## Cl3 Co1 K1, (10$\bar{1}$0)-oriented film, about 12 Å thick, orientation given in the ordered crystal's axes, with rubidium in place of the outermost potassium
SOGGA results
N(E) within ~0.2 eV of E$_{F}$: 0.851 states/eV per atom
spin polarization near the Fermi level: -94.93 %
maximum local spin moment: 2.430 μ_B

## Mg1 Zn2(001) surface (space group C2/c, No. 15), 4.8 Å thin film
PBEsol results
N(E) within ~0.2 eV of E$_{F}$: 0.450 states/eV per atom

## As1 Co1 Mg1(010) surface (space group Pnma, No. 62), 3.9 Å thin film
PBEsol results
N(E) within ~0.2 eV of E$_{F}$: 0.770 states/eV per atom

## LaRh2 (space group P63/mmc), (10-10) surface, 13.9 Å film
MS-B86bl results
N(E) within ~0.2 eV of E$_{F}$: 0.884 states/eV per atom

## Co7 Mn3(101) surface (space group P4/mmm, No. 123), 9.6 Å thin film
r²SCAN results
remark: not the ground state; doubtful
N(E) within ~0.2 eV of E$_{F}$: 0.916 states/eV per atom
spin polarization near the Fermi level: -30.82 %

## Pt1 Sr1 Zn1(10$\bar{1}$0) surface (space group P$\bar{6}$2m, No. 189), 6.3 Å thin film
r²SCAN results
N(E) within ~0.2 eV of E$_{F}$: 0.314 states/eV per atom

## Nb (space group Fd-3m)
r²SCAN results
N(E) within ~0.2 eV of E$_{F}$: 0.964 states/eV per atom

## Ir1 Ni5 Zn4(101) surface (space group P4/mmm, No. 123), 7.8 Å thin film
PBEsol results
N(E) within ~0.2 eV of E$_{F}$: 0.816 states/eV per atom

## Hf2TiN2 (space group C2/m), (001) surface, 16.9 Å film
HSE06 results
N(E) within ~0.2 eV of E$_{F}$: 0.321 states/eV per atom

## MoFeSr₂O₆(100) surface (space group I4/m, No. 87), t_film = 8.3 Å
LDA results
remark: doubtful
N(E) within ~0.2 eV of E$_{F}$: 0.253 states/eV per atom
spin polarization near the Fermi level: -74.87 %
maximum local spin moment: 3.625 μ_B

## Al5 Au1 Ir1 La1(010) surface (space group Imm2, No. 44), 11.0 Å thin film
PBEsol results
N(E) within ~0.2 eV of E$_{F}$: 0.437 states/eV per atom

## Ni1 Se6 V2 (space group C2/m, No. 12)
vdW-DF-cx results
N(E) within ~0.2 eV of E$_{F}$: 0.308 states/eV per atom